InLu₃Se₆ (space group No. 148) | DFT-PBEsol | theoretical density: 7.09 g/cc
NaYIn2Br6 (space group P21/c) | DFT-r2SCAN | theoretical density: 4.12 g/cc | energy relative to the most stable decomposition products: -1 meV/atom | crystal binding energy relative to isolated atoms: 3.33 eV/atom
GaH₂Rb (space group No. 62) | DFT-r2SCAN | theoretical density: 3.28 g/cc | crystal binding energy relative to isolated atoms: 2.37 eV/atom
SrFe2As2 (space group I4/mmm) | DFT-r2SCAN | theoretical density: 5.80 g/cc | energy relative to the most stable decomposition products: -72 meV/atom | crystal binding energy relative to isolated atoms: 4.02 eV/atom | DOS at the Fermi level: 0.08 per eV per atom [measured: density 6.098 g/cm³ (ThCr2Si2 type, single crystal, 250 K, single-crystal x-ray diffraction)]
As₂Ca₂Cd (space group No. 36) | DFT-r2SCAN | theoretical density: 4.46 g/cc | energy relative to the most stable decomposition products: -54 meV/atom | crystal binding energy relative to isolated atoms: 3.32 eV/atom
GeIrZr (space group No. 62), no spin | DFT-r2SCAN | theoretical density: 11.49 g/cc | crystal binding energy relative to isolated atoms: 6.50 eV/atom | DOS at the Fermi level: 0.455 per eV per atom
Cd₂Cs₄O₇Rb₆ (space group No. 2) | DFT-r2SCAN | theoretical density: 4.36 g/cc | energy relative to the most stable decomposition products: 31 meV/atom | crystal binding energy relative to isolated atoms: 2.70 eV/atom
CaScSi (space group No. 62) | DFT-r2SCAN | theoretical density: 2.61 g/cc | energy relative to the most stable decomposition products: 88 meV/atom | crystal binding energy relative to isolated atoms: 4.16 eV/atom | DOS at the Fermi level: 0.60 per eV per atom